Calculated properties

Q: What does PBEsol+D3 give for rhombohedral Cu3SrBa2As3 in R32 (remark: doubtful: it includes the strain energy of another functional's geometry)?
A: The mixing energy relative to SrCuAs and BaCuAs in the P-6m2 structure is 10.18 meV/atom.